Calculated properties

With r2SCAN, we obtain for Li at an interstitial site (Li_i) in carbon (C) in Fd-3m (charge +1) an on-site force constant of Li (in any direction) of 29.3 eV/Å².
With HSE06, we obtain for Li on In's site in ZnInGaO4 in R3m (ordered model, charge -2) (remark: rough, as an atom is too loosely held to be harmonic) an on-site force constant of Li (softest direction) of 1.3 eV/Å², an on-site force constant of Li (intermediate direction) of 2.0 eV/Å² and an on-site force constant of Li (stiffest direction) of 2.0 eV/Å².
With HSE06, we obtain for Li at an interstitial site (Li_i) in zinc-blende GeSi (ordered model, charge +1) an on-site force constant of Li (in any direction) of 3.5 eV/Å².
Calculations on substitutional Li on the Hf site (Li_Hf) in m-hafnium(IV) oxide (charge -3) with HSE06 (remark: rough, as an atom is too loosely held to be harmonic) yield an on-site force constant of Li (softest direction) of 1.8 eV/Å², an on-site force constant of Li (intermediate direction) of 2.6 eV/Å² and an on-site force constant of Li (stiffest direction) of 4.3 eV/Å².
Calculations on substitutional Li on the Mg site (Li_Mg) in magnesium monoxide (MgO) (charge -1) with PBEsol yield an on-site force constant of Li (in any direction) of 3.5 eV/Å².
Calculations on substitutional Li on the Al site (Li_Al) in aluminium arsenide (AlAs) (charge -2) with PBEsol yield an on-site force constant of Li (in any direction) of 4.2 eV/Å².
Calculations on Li on Ge's site in diamond-cubic Ge in Fd-3m (charge -3, Li relaxed off the site, like an interstitial beside a vacancy) with r2SCAN (remark: rough, as its electronic state depends on the k-points; rough, as an atom is too loosely held to be harmonic; sensitive to a small gap between the defect's levels) yield an on-site force constant of Li (softest direction) of 2.3 eV/Å², an on-site force constant of Li (intermediate direction) of 3.7 eV/Å² and an on-site force constant of Li (stiffest direction) of 3.8 eV/Å².